Calculated properties

gas-phase dissociative ionization e⁻ + TaF4(SMe) → TaF3(SMe)⁺ + F + 2 e⁻ | B2GP-PLYP-D3(BJ)//ωB97X-D3(BJ) (remark: not checked against measurements) | 0 K thermochemical threshold energy: 12.87 eV
gas-phase dissociative electron attachment e⁻ + Mo(O)Et → MoEt⁻ + O | PBE0-D3(BJ)//ωB97X-D3(BJ) (remark: not checked against measurements) | 0 K thermochemical threshold energy: 5.52 eV
gas-phase dissociative electron attachment e⁻ + MoMeF3 → MoMeF2 + F⁻ | ωB97M-V//ωB97X-D3(BJ) (remark: not checked against measurements) | 0 K thermochemical threshold energy: 1.72 eV
IrS$_2$⁺ (rearranged) + S + 2e⁻ channel in the electron ionization of gas-phase IrS$_3$ | r2SCAN-D4//ωB97X-D3(BJ) (remark: not checked against measurements; a ground state's spin is unsure) | 0 K thermochemical threshold energy: 13.42 eV
gas-phase GeCl$_3$⁺ production via e⁻ + GeCl$_3$(OH) → GeCl$_3$⁺ + OH + 2e⁻ | PBE0-D3(BJ)//ωB97X-D3(BJ) (remark: not checked against measurements) | 0 K thermochemical threshold energy: 12.50 eV
the gas-phase dissociative electron attachment e⁻ + Me2NNH2 → NMe2⁻ + NH2, parent molecule: 1,1-dimethylhydrazine | ωB97M-V//ωB97X-D3(BJ) (remark: not checked against measurements) | 0 K thermochemical threshold energy: 2.13 eV
the gas-phase dissociative electron attachment e⁻ + Sn(O)Me2 → Sn(O)Me + CH3⁻ | ωB97M-V//ωB97X-D3(BJ) (remark: not checked against measurements) | 0 K thermochemical threshold energy: 2.25 eV
O-loss channel forming ZrF⁻ in DEA to gaseous ZrOF | ωB97M-V//ωB97X-D3(BJ) (remark: not checked against measurements) | 0 K thermochemical threshold energy: 6.74 eV
gas-phase dissociative ionization e⁻ + Ti(vinyl)4 → Ti(vinyl)3 + C2H3⁺ + 2 e⁻ | PBE0-D3(BJ)//ωB97X-D3(BJ) (remark: not checked against measurements) | 0 K thermochemical threshold energy: 11.24 eV
gas-phase dissociative ionization e⁻ + IrCp(CO)(CNMe) → IrCp(CO) + CNMe⁺ + 2 e⁻, CNMe: methyl isocyanide | r2SCAN-D4//ωB97X-D3(BJ) (remark: not checked against measurements; a ground state's spin is unsure) | 0 K thermochemical threshold energy: 14.15 eV
gas-phase ion-pair formation e⁻ + SiMeI3 → SiMeI2⁺ + I⁻ + e⁻ | PBE0-D3(BJ)//ωB97X-D3(BJ) (remark: not checked against measurements) | 0 K thermochemical threshold energy: 7.06 eV
the gas-phase dissociative ionization e⁻ + BH2Br → BH2 + Br⁺ + 2 e⁻ | ωB97M-V//ωB97X-D3(BJ) (remark: not checked against measurements) | 0 K thermochemical threshold energy: 16.25 eV